Computed values

Compound & Symmetry & Functional & Remark & Polycrystalline transverse sound velocity [km s⁻¹] & ΘD (elastic) [K] \\
\hline
SnAl3Zn4Ca2 & No. 21 & DFT (r2SCAN) & - & 3.264 & 397.2 \\
Zn2Ge2P3Sb & No. 5 & DFT-PBEsol & - & 3.037 & 360.8 \\
TaWMo2Ge4Si4 & Imm2 & PET-OMAD-S (machine-learned potential) & - & 3.841 & 519.6 \\
BiAgCuO4 & No. 2 & SevenNet-0 (machine-learned potential) & - & 2.049 & 293.8 \\
PbCs4Ge3Sb4 & No. 8 & PET-MAD-S 1.6+D3(BJ) (machine-learned potential) & - & 1.640 & 161.8 \\
CrCdO6I & P312 & DFT-PBEsol & not the ground state & 2.955 & 429.2 \\
Ga2Ir4Sr4SiGe & No. 107 & PET-OMat-S (machine-learned potential) & - & 2.013 & 229.7 \\
Co2Gd2BC3 & No. 1 & PET-OMat-S (machine-learned potential) & - & 3.008 & 427.5 \\
Sc5GeSe3S2 & No. 8 & PET-OMAD-S (machine-learned potential) & - & 3.248 & 391.7 \\
BiBaLiI3Cl3 & No. 1 & DFT-PBEsol & - & 1.215 & 125.7 \\
Cd2BaRb2Se2S2 & No. 8 & PET-MAD-S 1.6 (machine-learned potential) & - & 1.528 & 158.2 \\
InAl3P3Sb & R3m & DFT-PBEsol & - & 3.190 & 368.6 \\
La3Y3P2S4 & Cm & PET-MAD-S 1.6 (machine-learned potential) & - & 3.000 & 343.8 \\
PdPtCo3 & No. 160 & DFT (r2SCAN) & - & 2.720 & 387.5 \\
PdAg2Co3Sb6 & No. 148 & PET-OMat-S (machine-learned potential) & - & 1.941 & 239.4 \\
NbTaLi6O8 & No. 6 & SevenNet-l3i5 (machine-learned potential) & - & 2.675 & 390.7 \\
Al3Mn3Si2Ge & No. 42 & DFT-PBEsol & - & 4.899 & 699.1 \\
SnSc3Zr3Mg & No. 6 & DFT (r2SCAN) & - & 2.832 & 331.2 \\
AlGaSeSTe & Cc & SevenNet-0 (machine-learned potential) & - & 1.827 & 196.8 \\
Al6ScZr & No. 225 & MACE-MPA-0 (machine-learned potential) & - & 4.149 & 530.1 \\
Pt3Ir3Mo2 & No. 6 & MACE-MPA-0 (machine-learned potential) & - & 2.790 & 377.7 \\
CoRhCaP2 & No. 119 & DFT-PBEsol & - & 3.619 & 490.9 \\
CuNaKRbF6 & No. 216 & SevenNet-l3i5 (machine-learned potential) & - & 2.515 & 338.0 \\
FeMgRbCsH6 & No. 156 & DFT (LDA) & - & 2.018 & 274.0 \\
Ti4VAl & Amm2 & DFT-PBEsol & - & 2.666 & 357.7 \\
Al2In3As4Sb & No. 44 & DFT-PBEsol & - & 2.403 & 265.6 \\
Sn8IrCoRu2Ca4 & No. 8 & MACE-MPA-0 (machine-learned potential) & - & 2.015 & 238.3 \\
GaIrFe & No. 189 & DFT (r2SCAN) & - & 2.361 & 327.3 \\
Cd2Mg2Te3S & No. 8 & DFT (r2SCAN) & - & 1.820 & 192.7 \\
Cd2ZnAu6Mg3Ba3 & No. 5 & SevenNet-l3i5 (machine-learned potential) & - & 1.191 & 134.9 \\
GaAl2La3Ca6N3 & No. 12 & PET-MAD-S 1.6 (machine-learned potential) & - & 3.206 & 365.6 \\
Cd8SeS3Te4 & No. 6 & Stillinger-Weber (force field) & - & 2.139 & 229.5 \\